* clean a-InGaZnO4 slab, O atom (in CHO2; bonded to C, and to Zn of the surface) of reacted HCOOH (split into CHO2 (on In and Zn) and H (on O)), coverage 0.86 per nm²: HSE06 ΔSCF on r²SCAN+rVV10 geometries (remark: not checked against measurements; one small patch, and a learned potential made the glass; other products may be lower) O 1s core-level shift with respect to C-bound O in gaseous HCOOH -0.59 eV